{"formula": "the second transition state in the aqueous oxidation of the Si-C bond of SiF3-CH2SiH3 (a cluster model of SiC or SiCO) by H2SO5", "case": "3 further explicit waters, etchant at 1 mol/L, its parts already together, multistep oxidation; at this point: C-O forms, Si-C breaks, O-O breaks and H transfer", "xc": "ωB97M-V/SMD//B3LYP-D4", "remark": "probably too high, as this functional overestimates saddles with a long O-O bond", "Wiberg bond order between the central Si and the leaving C": 0.48, "charge of the central Si in Knizia's intrinsic atomic orbital scheme [e]": 1.98, "IAO charge on the leaving C [e]": -0.99}
{"formula": "second intermediate in the aqueous cleavage of the Si-C bond of SiF3-CH2Cl (a cluster model of a low-k film, as made or after a plasma) by water", "case": "3 further explicit waters, in pure water, associative path; at this point: adduct", "xc": "ωB97M-V/SMD//B3LYP-D4", "Wiberg bond order between the central Si and the leaving C": 0.71, "charge of the central Si in Knizia's intrinsic atomic orbital scheme [e]": 1.92, "IAO charge on the leaving C [e]": -0.70, "Wiberg bond order of the new Si–O bond": 0.67}
{"formula": "second transition state in the aqueous cleavage of the Si-C bond of Si(OH)3-CH2Si(OH)3 (a cluster model of SiC or SiCO) by water", "case": "3 further explicit waters, in pure water, associative path; at this point: Si-C breaks and 3 H transfers", "xc": "ωB97M-V/SMD//B3LYP-D4", "Wiberg bond order between the central Si and the leaving C": 0.18, "charge of the central Si in Knizia's intrinsic atomic orbital scheme [e]": 1.89, "IAO charge on the leaving C [e]": -1.27}
{"formula": "first transition state in the aqueous cleavage of the Si-C bond of Si(OH)2-CH2 in the ring Si(OH)2CH2(SiH2CH2) (a cluster model of SiC or SiCO) by HF", "case": "3 further explicit waters, etchant at 1 mol/L, associative path; at this point: Si-F forms and H transfer", "xc": "ωB97M-V/SMD//B3LYP-D4", "Wiberg bond order between the central Si and the leaving C": 0.78, "charge of the central Si in Knizia's intrinsic atomic orbital scheme [e]": 1.69, "IAO charge on the leaving C [e]": -1.11, "Si-F Wiberg bond order (forming bond)": 0.20}